First-principles data

low-density amorphous InGaZnO$_{4}$ (5.53 g/cm³), In atom (bonded to 4 O at 2.02 to 2.07 Å), non-defective cell, melt-quench realization 8 by LAK on r2SCAN geometries (remark: such values missed their lab check, which had only other elements; a learned potential made the glass) → ¹¹⁵In NQCC (C_Q) 138 MHz
a-In–Ga–Zn–O with cation ratio In:Ga:Zn = 1:3:2, In atom (bonded to 5 O at 2.04 to 2.54 Å), non-defective cell, melt-quench realization 4 by HSE06 on r2SCAN geometries (remark: such values missed their lab check, which had only other elements; a learned potential made the glass) → ¹¹⁵In NQCC (C_Q) -226 MHz
a-In–Ga–Zn–O with cation ratio In:Ga:Zn = 3:1:2, In atom (neighbours O at 2.06, 2.08, 2.08, 2.19 and 2.52 Å; nearest metal In at 3.01 Å; 2.3 Å from the defect) at an O vacancy (charge +2; the missing O was bonded to 1 In and 3 Zn; nearest metals Zn at 2.2 Å, In at 2.3 Å, Zn at 2.5 Å, Zn at 2.5 Å and Zn at 3.4 Å) by LAK on r2SCAN geometries (remark: such values missed their lab check, which had only other elements; a learned potential made the glass) → ¹¹⁵In NQCC (C_Q) 356 MHz, electric field gradient asymmetry parameter 0.71
a-In–Ga–Zn–O with cation ratio In:Ga:Zn = 4:2:3, In atom (bonded to 5 O; 3.77 Å from the defect) at interstitial H (charge -1; as a hydroxyl; nearest metals In at 2.6 Å, In at 2.7 Å, In at 3.0 Å, Zn at 3.0 Å and In at 3.2 Å) by HSE06 on r2SCAN geometries (remark: such values missed their lab check, which had only other elements; a learned potential made the glass; metals trap two of the electrons, and in HSE06 such forms are almost never as stable as charge +1) → ¹¹⁵In NQCC (C_Q) 130 MHz
In$_{2}$O$_{3}$ (amorphous), In atom (bonded to 5 O; 2.90 Å from the defect) at an O vacancy holding one H (charge +1; as H on metal; the missing O was bonded to 3 In; nearest metals In at 1.9 Å, In at 2.0 Å, In at 2.9 Å, In at 3.6 Å and In at 3.7 Å) by LAK on r2SCAN geometries (remark: such values missed their lab check, which had only other elements; a learned potential made the glass) → ¹¹⁵In NQCC (C_Q) -260 MHz
amorphous In-Ga-Zn oxide (In:Ga:Zn = 4:1:1), In atom (bonded to 6 O; 2.97 Å from the defect) at interstitial H (charge +1; as a hydroxyl; nearest metals In at 2.7 Å, In at 2.8 Å, In at 2.9 Å, In at 3.0 Å and In at 3.1 Å) by DFT-r2SCAN (remark: such values missed their lab check, which had only other elements; a learned potential made the glass; includes a lasting rearrangement of the glass) → ¹¹⁵In NQCC (C_Q) 341 MHz, electric field gradient asymmetry parameter 0.47
amorphous indium zinc oxide with an atomic In:Zn ratio of 1:3, In atom (bonded to 5 O at 2.13 to 2.22 Å), non-defective cell, melt-quench realization 1 by HSE06 on r2SCAN geometries (remark: such values missed their lab check, which had only other elements; a learned potential made the glass) → ¹¹⁵In NQCC (C_Q) 220 MHz
amorphous indium zinc oxide with an atomic In:Zn ratio of 1:1, In atom (bonded to 6 O at 2.06 to 2.38 Å), non-defective cell, melt-quench realization 1 by DFT-r2SCAN (remark: such values missed their lab check, which had only other elements; a learned potential made the glass; the sign means little, as η is near 1) → ¹¹⁵In NQCC (C_Q) -69 MHz, electric field gradient asymmetry parameter 0.94